DFT results

tetragonal triuranium silicide by r2SCAN meta-GGA => density of states within about 0.2 eV of the Fermi energy 1.847 states/eV per atom
6H-perovskite Ba3CaO9Ru2 by WC (remark: not the ground state) => highest spin moment of any atom 1.178 μB
CdCl6SbTl [P312, No. 149], (11-20) facet, t_film = 3.4 Å by TASK => electron affinity (EA) 3.8 eV
C15 Cr2Ti, hafnium dopant on a titanium site (Hf(Ti)), 1 out of 8 by r2SCAN meta-GGA => a 6.854 angstrom, average distance from the impurity site to the 16 nearest atoms 2.893 angstrom, ΔV_atom/V_atom 1.351 %
AlPd2Pt [Fmmm, No. 69] by DFT (PBEsol) => density of states within about 0.4 eV of the Fermi energy 0.578 states/eV per atom
Fe2KLaO6 [P4/mmm, No. 123] by PBEsol+DMFT => largest local d moment surviving at long times in the paramagnet 3.712 μB, largest instantaneous d-shell magnetic moment 3.881 μB
Co3CuPt4 [P4/mmm, No. 123] by DFT (PBEsol) => B_0 244 GPa
Cu3Au-type Ir3Nb, scandium dopant on a niobium site (Sc(Nb)), 1 out of 8 by PET-OMat-S (machine-learned potential) => ΔE_sub -0.6 eV
Zr5S2Se8 [P-1], Sb substituting for S, 1 in 4 by MACE-MPA-0+D3(BJ) (machine-learned potential) => ΔE_sub 2.3 eV
Bi2Cs2HgRb2 [R-3m, No. 166] by DFT (PBEsol) (remark: doubtful) => static relative permittivity 9
lanthanum orthoantimonate [C2/c, No. 15], nitrogen dopant on an oxygen site (N(O)) (4-fold site), 1 out of 16 by HSE06 hybrid DFT (remark: doubtful) => computed largest energy gap near the Fermi level 2.522 eV
8H-carborundum, indium dopant on a silicon site (In(Si)) (site 3 of 4), 12.5% In doping by DFT (PBEsol) => computed HOMO-LUMO energy gap ΔE_HL 0.000 eV
TeZr3 [P4/mmm, No. 123] by DFT (PBEsol) => θ_D^el 320.5 K
V3Ir [Fm-3m], neutral V vacancy (next to 8 V), 32-atom cell, V-rich by PET-OMat-S (machine-learned potential) => defect formation energy 1.7 eV
B4CrFe2Mg [Pmmm, No. 47], nitrogen dopant on a boron site (N(B)) (3-fold site), 1 out of 16 by r2SCAN meta-GGA (remark: doubtful: the cells may be in different spin or electronic states, so their differences needn't come from the stated change) => ΔE_sub 3.4 eV
TaZn3 [P4/mmm, No. 123], gallium dopant on a zinc site (Ga(Zn)) (next to 4 Ta and 8 Zn), 1 out of 24 by r2SCAN meta-GGA => density of states within about 0.4 eV of the Fermi energy 0.257 states/eV per atom
Hf5In3 [P63/mcm, No. 193], neutral native hafnium interstitial (Hf(i)), supercell of 32 atoms, under indium-rich conditions by TM (remark: doubtful: it includes the strain energy of another functional's geometry) => defect formation energy 2.2 eV
Ga4HgP4Se [Cm, No. 8], arsenic dopant on a phosphorus site (As(P)) (site 1 of 4), 1 out of 12 by r2SCAN meta-GGA => ΔE_sub 0.1 eV
Mo3Co [Pm-3n], Ni substituting for Co, 1 in 8 by DFT (PBEsol) => a 4.831 angstrom, average distance from the impurity site to the 12 nearest atoms 2.705 angstrom, ΔV_atom/V_atom 0.010 %
Mg4RbSb3 [R-3m, No. 166], indium dopant on a magnesium site (In(Mg)) (4-fold site), 1 out of 16 by LAK (remark: doubtful: the moment doesn't fit the electron count, so bands are partly filled on this k-mesh) => net spin magnetisation per cell 0.556 μB, highest spin moment of any atom 0.104 μB
HfS9SeSn4, neutral sulfur vacancy (V(S)) (site 9 of 9) in a sheet, 30-atom supercell, referenced to the pure elements by optB88-vdW (remark: doubtful: it includes the strain energy of another functional's geometry) => defect formation energy 1.6 eV
GePd4Pt2Si2 [P1, No. 1], neutral palladium antisite on the platinum site (Pd(Pt)) (3-fold site), 27 atoms per supercell by DFT (PBEsol) => density of states within about 0.4 eV of the Fermi energy 0.218 states/eV per atom
CuAu-ordered CuInS2 [P-4m2], Ge substituting for S, 1 in 16 by r2SCAN meta-GGA => ΔE_sub 2.6 eV
C3N3V2Zr4 [P3m1, No. 156], nickel dopant on a vanadium site (Ni(V)) (next to 3 C and 3 N), 1 out of 6 by DFT-LDA => density of states within about 0.4 eV of the Fermi energy 0.385 states/eV per atom, net spin magnetisation per cell 0.001 μB, highest spin moment of any atom 0.000 μB
aluminium niobate [I41md, No. 109] by r2SCAN meta-GGA => average volume per atom 10 Å³ per atom
B4CrTa [P6/mmm, No. 191], copper dopant on a chromium site (Cu(Cr)), 1 out of 4 by DFT (PBEsol) => ΔE_sub 2.1 eV
YGa4 [Imma], (100) surface, 8.8 Å film by r2SCAN meta-GGA (remark: doubtful) => density of states within about 0.2 eV of the Fermi energy 0.375 states/eV per atom
Hf3S5Se3Ti [Cm, No. 8], nanosheet, 1 monolayer by rVV10 => harmonic mean of the directional hole effective masses 0.356 m_0
CdHgO3Zn [C2/m, No. 12] by MACE-MPA-0 (machine-learned potential) => VRH shear modulus G 24.01 GPa, Young's modulus (Voigt–Reuss–Hill average) 66.89 GPa, maximum zone-centre phonon frequency ω_max of the modelled cell 623.5 cm⁻¹, Poisson's ratio (Hill) 0.393, polycrystalline longitudinal elastic wave velocity v_l 4.051 km s⁻¹, isotropic aggregate V_S 1.702 km s⁻¹
GaO6Sc3 [Cmc21, No. 36], neutral gallium vacancy (V(Ga)), 40-atom supercell, referenced to the pure elements by DFT (PBEsol) => defect formation energy 8.5 eV
Ti3CuAl2 [P2/m] by DFT (PBEsol) => θ_D^el 461.7 K
AuIn2 [Fm-3m, No. 225], (311) facet, t_film = 11.8 Å by HSE06 hybrid DFT => vacuum work function 4.3 eV